Task: estimate the LDA result for an antiparallel HfSe$_{2}$ homobilayer with the stacking sequence AbC AcB (under +4% biaxial strain, stacking listed bottom to top, anions in uppercase) (remark: not checked against measurements).
Answer: VB edge position relative to E$_{vac}$ on the upper side -5.866 eV and conduction-band minimum (CBM) measured from the upper-surface vacuum level -5.176 eV

Q: What does optB86b-vdW give for multilayer MoS$_{2}$ with 8 layers in the AbA-BcB-CaC-AbA-BcB-CaC-AbA-BcB configuration (atomic planes listed from the bottom, A/B/C for anions and a/b/c for cations) (remark: not checked against measurements)?
A: The VB edge position relative to E$_{vac}$ on the upper side is -5.590 eV and the conduction-band minimum (CBM) measured from the upper-surface vacuum level is -4.838 eV.

Q: What does r2SCAN+rVV10 give for H-WSTe on MoSe$_{2}$ (bilayer, AbA BaB, S-W-Te bottom to top) (site order bottom to top, uppercase = anion, coherently strained layers) (remark: not checked against measurements)?
A: The valence band edge E$_{v}$ at the zone centre relative to the vacuum above the top surface is -3.867 eV, the contribution of layer 1 from the bottom to the valence band maximum is 54 %, the contribution of layer 2 from the bottom to the valence band maximum is 46 %, the conduction band minimum at 0.56 of the way along Γ–K relative to the top vacuum level is -3.063 eV, the proportion of the conduction-band-edge state localised in layer 1 from the bottom is 5 % and the proportion of the conduction-band-edge state localised in layer 2 from the bottom is 95 %.

Q: What does HSE06 on r2SCAN+rVV10 geometries give for a 5-layer stack of WS2 in AbA CaC AbA BcB CbC stacking (atomic planes listed from the bottom, A/B/C for anions and a/b/c for cations) (remark: not checked against measurements)?
A: The valence band edge E$_{v}$ at the zone centre relative to the vacuum above the top surface is -5.564 eV, the contribution of layer 1 from the bottom to the valence band maximum is 3 %, the contribution of layer 2 from the bottom to the valence band maximum is 16 %, the contribution of layer 3 from the bottom to the valence band maximum is 36 %, the contribution of layer 4 from the bottom to the valence band maximum is 36 % and the contribution of layer 5 from the bottom to the valence band maximum is 10 %.

Q: What does LDA give for a 7-layer stack of BN in Ab Bc Ca Ab Bc Ca Ab stacking (atomic planes listed from the bottom, A/B/C for anions and a/b/c for cations) (remark: not checked against measurements)?
A: The VB edge position relative to E$_{vac}$ on the upper side is -5.246 eV and the conduction-band minimum (CBM) measured from the upper-surface vacuum level is -1.810 eV.

Task: estimate the HSE06 on r2SCAN+rVV10 geometries result for bilayer α-In$_{2}$Se$_{3}$ with AcBbA BcCaB stacking (tetrahedral sides facing each other) (atomic planes listed from the bottom, A/B/C for anions and a/b/c for cations) (remark: not checked against measurements; a layer's own planes slip at some shifts, so it may keep its form only by symmetry).
Answer: E$_{VBM}$ − E$_{vac}$(top) at 0.30 of the way from Γ to M -6.953 eV, contribution of layer 1 from the bottom to the valence band maximum 55 %, contribution of layer 2 from the bottom to the valence band maximum 45 %, Γ-valley conduction band edge E$_{c}$ relative to the vacuum level on the upper side -5.670 eV, proportion of the conduction-band-edge state localised in layer 1 from the bottom 49 % and proportion of the conduction-band-edge state localised in layer 2 from the bottom 51 %

Q: What does HSE06 on r2SCAN+rVV10 geometries give for a bilayer of α-In2Se3-type In2S3 (fourfold side down) in AbBcA CbBaC stacking (sites lettered from the bottom, anions in capitals) (remark: not checked against measurements; a layer's own planes slip at some shifts, so it may keep its form only by symmetry)?
A: The E$_{VBM}$ − E$_{vac}$(top) at 0.25 of the way from Γ to M is -7.746 eV, the contribution of layer 1 from the bottom to the valence band maximum is 0.00 %, the contribution of layer 2 from the bottom to the valence band maximum is 100 %, the Γ-valley conduction band edge E$_{c}$ relative to the vacuum level on the upper side is -7.311 eV, the proportion of the conduction-band-edge state localised in layer 1 from the bottom is 97 % and the proportion of the conduction-band-edge state localised in layer 2 from the bottom is 3 %.

Task: estimate the rev-vdW-DF2 result for a parallel bilayer of HfS2 on H-MoTe2 in AbA CaB stacking (site order bottom to top, uppercase = anion, coherently strained layers) (remark: not checked against measurements; rough, as the gap is nearly or fully closed).
Answer: VB edge position relative to E$_{vac}$ on the upper side -5.422 eV and conduction-band minimum (CBM) measured from the upper-surface vacuum level -5.428 eV

Q: What does r2SCAN+rVV10 give for an antiparallel PtS$_{2}$ homobilayer with the stacking sequence AbC AcB (4 GPa out-of-plane compression, bottom-to-top site notation, anions capitalized) (remark: not checked against measurements)?
A: The energy of the top of the valence band measured from the vacuum level on the upper side, at 0.23 of the distance from Γ to K is -5.835 eV, the contribution of layer 1 from the bottom to the valence band maximum is 55 %, the contribution of layer 2 from the bottom to the valence band maximum is 45 %, the energy of the conduction band bottom at 0.50 of the Γ-to-M distance, measured from the vacuum level above is -4.717 eV, the proportion of the conduction-band-edge state localised in layer 1 from the bottom is 40 % and the proportion of the conduction-band-edge state localised in layer 2 from the bottom is 60 %.

Task: estimate the LDA result for monolayer SnS$_{2}$ on monolayer H-MoTe$_{2}$ in antiparallel AbA BaC stacking (site order bottom to top, uppercase = anion, coherently strained layers) (remark: not checked against measurements).
Answer: VB edge position relative to E$_{vac}$ on the upper side -5.458 eV and conduction-band minimum (CBM) measured from the upper-surface vacuum level -5.275 eV

Task: estimate the rev-vdW-DF2 result for a parallel bilayer of boron phosphide on MoS2 in AbA Bc stacking (site order bottom to top, uppercase = anion, coherently strained layers) (remark: not checked against measurements).
Answer: VB edge position relative to E$_{vac}$ on the upper side -5.297 eV and conduction-band minimum (CBM) measured from the upper-surface vacuum level -4.470 eV

Task: estimate the LDA result for the MoSSe/WSe$_{2}$ van der Waals bilayer (AbA CbC, upper layer ordered Se-Mo-S from the interface) (site order bottom to top, uppercase = anion, coherently strained layers) (remark: not checked against measurements).
Answer: VB edge position relative to E$_{vac}$ on the upper side -6.067 eV and conduction-band minimum (CBM) measured from the upper-surface vacuum level -4.701 eV

Q: What does optB86b-vdW give for single-layer BN stacked on polar single-layer CuInP$_{2}$Se$_{6}$ ((√7×√7)R19° on (1×1), polar layer strained to fit, with BN on its Cu-free face and its dipole pointing away from that face) (remark: not checked against measurements)?
A: The VB edge position relative to E$_{vac}$ on the upper side is -5.881 eV and the conduction-band minimum (CBM) measured from the upper-surface vacuum level is -5.133 eV.

Task: estimate the rev-vdW-DF2 result for a 4-layer stack of H-MoTe2 in AbA BaB AcA CaC stacking (atomic planes listed from the bottom, A/B/C for anions and a/b/c for cations) (remark: not checked against measurements).
Answer: VB edge position relative to E$_{vac}$ on the upper side -5.010 eV and conduction-band minimum (CBM) measured from the upper-surface vacuum level -4.204 eV

Task: estimate the HSE06 on r2SCAN+rVV10 geometries result for a single NbOBr$_{2}$ sheet adopting the NbOI$_{2}$ crystal structure (at -2% strain along the metal-oxygen chain axis with the other axis held, relaxed from a polar start) (remark: not checked against measurements; it has no polar well).
Answer: valence band maximum relative to the vacuum above (at X) -6.457 eV and E$_{C}$(Y) − E$_{vac}$,top -4.701 eV

Q: What does LDA give for a parallel two-layer stack with InSe (AbbA) below and CdBr$_{2}$ (BcA) above (site order bottom to top, uppercase = anion, coherently strained layers) (remark: not checked against measurements)?
A: The VB edge position relative to E$_{vac}$ on the upper side is -6.077 eV and the conduction-band minimum (CBM) measured from the upper-surface vacuum level is -4.478 eV.

Q: What does HSE06 on r2SCAN+rVV10 geometries give for a stack of α-In2Se3-type Ga2Se3 (fourfold side down), α-In2Se3-type Ga2Se3 (fourfold side up) and α-In2Se3-type Ga2Se3 (fourfold side down) (bottom to top) in AbBcA BcAaB AbBcA stacking (atomic planes listed from the bottom, A/B/C for anions and a/b/c for cations) (remark: not checked against measurements)?
A: The E$_{VBM}$ − E$_{vac}$(top) at 0.32 of the way from Γ to M is -6.600 eV, the contribution of layer 1 from the bottom to the valence band maximum is 52 %, the contribution of layer 2 from the bottom to the valence band maximum is 47 %, the contribution of layer 3 from the bottom to the valence band maximum is 0.00 %, the Γ-valley conduction band edge E$_{c}$ relative to the vacuum level on the upper side is -4.992 eV and the proportion of the conduction-band-edge state localised in layer 1 from the bottom is 18 %.

Task: estimate the rev-vdW-DF2 with spin-orbit coupling result for a parallel bilayer of WS2 on MoS2 in AbA BcB stacking (sites lettered from the bottom, anions in capitals, strained to a common lattice) (remark: not checked against measurements).
Answer: valence band edge E$_{v}$ at the zone centre relative to the vacuum above the top surface -5.626 eV, contribution of layer 1 from the bottom to the valence band maximum 39 %, contribution of layer 2 from the bottom to the valence band maximum 61 %, E$_{C}$(K) − E$_{vac}$,top -4.457 eV, proportion of the conduction-band-edge state localised in layer 1 from the bottom 100 % and proportion of the conduction-band-edge state localised in layer 2 from the bottom 0.00 %

Task: estimate the rev-vdW-DF2 result for a 3-layer stack of GaS in AbbA CaaC AccA stacking (sites lettered from the bottom, anions in capitals) (remark: not checked against measurements).
Answer: VB edge position relative to E$_{vac}$ on the upper side -5.996 eV and conduction-band minimum (CBM) measured from the upper-surface vacuum level -4.139 eV

Task: estimate the rev-vdW-DF2 with spin-orbit coupling result for a bilayer of WSSe (Se-W-S from the bottom) on WSSe (S-W-Se from the bottom) in AbA BaB stacking (atomic planes listed from the bottom, A/B/C for anions and a/b/c for cations) (remark: not checked against measurements).
Answer: E$_{VBM}$(K) − E$_{vac}$ (top side) -5.798 eV, contribution of layer 1 from the bottom to the valence band maximum 50 %, contribution of layer 2 from the bottom to the valence band maximum 50 %, conduction band minimum at 0.55 of the way along Γ–K relative to the top vacuum level -4.531 eV, proportion of the conduction-band-edge state localised in layer 1 from the bottom 50 % and proportion of the conduction-band-edge state localised in layer 2 from the bottom 50 %

Q: What does rev-vdW-DF2 give for parallel bilayer InSe with AbbA BccB stacking (4 GPa out-of-plane compression, bottom-to-top site notation, anions capitalized) (remark: not checked against measurements)?
A: The VB edge position relative to E$_{vac}$ on the upper side is -5.655 eV and the conduction-band minimum (CBM) measured from the upper-surface vacuum level is -4.884 eV.

Task: estimate the optB86b-vdW result for an antiparallel bilayer of PtS2 on H-MoTe2 in AbA CbA stacking (site order bottom to top, uppercase = anion, coherently strained layers) (remark: not checked against measurements).
Answer: VB edge position relative to E$_{vac}$ on the upper side -5.443 eV and conduction-band minimum (CBM) measured from the upper-surface vacuum level -4.739 eV

Task: estimate the rev-vdW-DF2 with spin-orbit coupling result for a parallel bilayer of boron phosphide on WS2 in AbA Ca stacking (site order bottom to top, uppercase = anion, coherently strained layers) (remark: not checked against measurements).
Answer: E$_{VBM}$(K) − E$_{vac}$ (top side) -5.269 eV, contribution of layer 1 from the bottom to the valence band maximum 21 %, contribution of layer 2 from the bottom to the valence band maximum 79 %, E$_{C}$(K) − E$_{vac}$,top -4.360 eV, proportion of the conduction-band-edge state localised in layer 1 from the bottom 6 % and proportion of the conduction-band-edge state localised in layer 2 from the bottom 94 %

Q: What does LDA give for a 4-layer stack of WSe2 in AbA CaC AcA CbC stacking (sites lettered from the bottom, anions in capitals) (remark: not checked against measurements)?
A: The VB edge position relative to E$_{vac}$ on the upper side is -5.137 eV and the conduction-band minimum (CBM) measured from the upper-surface vacuum level is -4.134 eV.